{"formula": "trigonal VSe₂", "sg": "P-3m1", "xc": "rev-vdW-DF2", "D_calc [g/cm3]": 5.879, "mean NN distance [Å]": 2.483, "unit-cell edge length a [Å]": 3.330, "cell parameter along the c axis [Å]": 6.142, "mean nearest-neighbour (NN) distance of vanadium for a coordination number of 6 [Å]": 2.483, "experiment": "a = 3.35, c = 6.1 Å (1T)"}
{"formula": "HfTiZr2S2Se6", "sg": "Pm", "case": "1 + 1 superlattice", "xc": "r²SCAN+D3(BJ)", "D_calc [g/cm3]": 5.485, "mean NN distance [Å]": 2.564, "unit-cell edge length a [Å]": 6.386, "cell parameter along the b axis [Å]": 3.694, "cell parameter along the c axis [Å]": 12.15, "interaxial angle β in the conventional cell [°]": 90.27}